According to HSE06 on r2SCAN+rVV10 geometries, a freestanding Hf0.5Zr0.5O2 membrane with (101) faces and 6 cation layers, derived from the polar oIII polymorph (Pca2_1) (clean slab, c as the polar axis, Hf layers alternating with Zr layers) (remark: not checked against measurements) has a total energy of the corresponding bulk phase relative to the bulk m-phase (P21/c) of 66.5 meV per cation and a vacuum level (VL) offset of the +P face with respect to the −P face of -0.98 eV.
At the GGA-PBEsol level, a 180° domain wall on the (010) plane of Pca2_1 HfO2 (+1% biaxial strain ⊥ polar axis, tetragonal motif kept, polar layers shifted half a cell) (remark: not checked against measurements) shows a σDW of 344.2 mJ/m², a barrier for the whole wall to move one step, with oxygen staying in its cation tetrahedron of 34.3 mJ/m² and a ΔP across the domain wall with O confined to its cation tetrahedron of 102.0 μC cm⁻².